First-principles data

beta-Si3N4 (P63/m), O on N's site next to a vacancy of N, on the N site with 3 Si neighbours at a mean 1.73 Å and the N site with 3 Si neighbours at a mean 1.74 Å, net spin 0 μB at charge -2 and 1 μB at charge -3 by DD-r2SCAN (remark: such values missed their lab check) → vertical emission energy for radiative electron capture at charge state -2 0.32 eV, optical ionization energy (vertical) for electron detrapping from charge -3 2.38 eV, E<sub>em</sub> for hole capture at q = -3 (vertical, if radiative) 4.57 eV, optical ionization energy (vertical) for hole detrapping from charge -2 6.63 eV
rutile SnO<sub>2</sub> (P4<sub>2</sub>/mnm), mercury at the tin position (Hg<sub>Sn</sub>), charge -1, spin 1/2, about C2h symmetry, nucleus: Sn with 6 O at 2.03 to 2.08 Å, 3.74 Å from the atom with the most spin, mean of 4 alike by HSE06 (remark: rough, as it's sensitive to the k-mesh; the isotropic part lacks core polarization) → Fermi contact term of the ¹¹⁹Sn hyperfine interaction 39.6 MHz, A<sub>dip</sub>(¹¹⁹Sn) (A∥ = A<sub>iso</sub> + 2A_dip) -4.38 MHz
BN (F-43m), iron at the boron position (Fe<sub>B</sub>), charge -2, 3 unpaired electrons, no free-carrier scattering by r2SCAN + T-matrix and Boltzmann transport (remark: this method missed its lab check on dopants that give free carriers; the defect's scattering is probably a little low; leaves out scattering by the defect's spin or reorientation) → k<sub>L</sub> (300 K, defect conc. 1e17 cm⁻³) 811 W/mK, lattice thermal conductivity at 300 K for a defect concentration of 1 × 10¹⁸ cm⁻³ 783 W/mK, lattice heat conductivity for 1 × 10¹⁹ defects per cubic centimeter at 300 K 644 W/mK, lattice thermal conductivity (LTC) with 1 × 10^20 defects/cm^3 at T = 300 K 322 W/mK, κ<sub>L</sub> at 300 K with 1 × 10²¹ defects/cm³ 103 W/mK
cubic diamond (C), pair made of substitutional magnesium and substitutional silicon (Mg<sub>C</sub>–Si<sub>C</sub>), charge -1, spin 1/2, about Cs symmetry, nucleus: C with 3 C at 1.45 to 1.53 Å and 1 Mg at 1.83 Å, 2.3 Å from the atom with the most spin by HSE06 → A(¹³C) principal value (smallest in magnitude) 88.8 MHz, ¹³C hyperfine principal value A<sub>2</sub> (intermediate in magnitude) 89.8 MHz, A(¹³C) principal value (largest in magnitude) 197 MHz, core spin-polarisation contribution to the ¹³C Fermi contact term -42.1 MHz
bare W(110) surface, F atom (bonded to W; F-W 1.84 Å; one of 2 alike) of intact adsorbed WF6, coverage 0.88 per nm² by r2SCAN on r2SCAN+rVV10 geometries (remark: at best metastable, as a reacted form is lower) → Bader atomic charge q(F) in the electronic ground state -0.58 e, final-state Bader charge of F, including the core-hole charge 0.03 e, adsorbate's uptake of Bader electrons in response to core ionisation (overstates the charge transfer) 0.79
octafluorocyclobutane adsorbed on Si(100)-(2×1), with one NH2 and one H on each dimer, and every NH2 on the same side of the row, coverage 0.85 per nm², intact by r2SCAN+rVV10 → smallest interatomic distance between non-bonded adsorbate F and surface H atoms 2.37 Å
substitutional antimony on an titanium site in a-Ti<sub>42</sub>Si<sub>8</sub>N<sub>50</sub>, mean over sites by PBEsol on r2SCAN geometries (remark: not checked against measurements; a learned potential made the glass; some hops differ from the host atom's; sites were chosen for an easy hop of the host's atom) → attractive interaction energy with a neighbouring Ti vacancy (negative if repulsive) 0.37 eV
encounter complex in the gas-phase addition reaction of WOF<sub>4</sub> with HF yielding W(OH)F<sub>5</sub>, singlet by ωB97M-V//ωB97X-D3(BJ) (remark: not checked against measurements) → ΔH(298 K) relative to separated reactants -39.3 kJ/mol
ordered Mg<sub>0.5</sub>Zn<sub>0.5</sub>Se (P-4m2), niobium at the magnesium position (Nb<sub>Mg</sub>), an ordered alloy, with the pure elements as reservoirs by HSE06 (remark: a hybrid suits this metal reservoir poorly; not checked against measurements) → midgap formation energy 2.37 eV, preferred defect charge q with the electron chemical potential at mid-gap 1 e, formation energy at the VBM for charge state +3 -0.05 eV, formation energy at the VBM for charge state +2 0.09 eV, formation energy at the VBM for charge state +1 0.90 eV, formation energy at the VBM for charge state 0 3.43 eV
gas-phase dissociative ionization e⁻ + HfF2(NMe2) → HfF2 + NMe2⁺ (rearranged) + 2 e⁻ by ωB97M-V//ωB97X-D3(BJ) (remark: not checked against measurements; the spin-orbit correction may lower a closed shell slightly too much) → thermochemical threshold at 0 K 9.55 eV
gaseous Fe(CO)3(py), name: tricarbonyl(pyridine)iron by PBE0-D3(BJ)//ωB97X-D3(BJ) (remark: not checked against measurements) → vertical ionisation energy (VIE) 6.76 eV, vertical electron affinity 0.87 eV, adiabatic electron affinity 1.17 eV, E(neutral) − E(anion) at the anion's equilibrium geometry 1.31 eV
amorphous indium-zinc oxide (1:5 In:Zn), O atom (bonded to 1 In and 3 Zn at 1.89 to 2.23 Å), defect-free, quenched sample 6 by r²SCAN (remark: such values missed their lab check; a learned potential made the glass) → oxygen-17 quadrupolar coupling C_Q 5.01 MHz, asymmetry parameter η of the electric field gradient tensor 0.28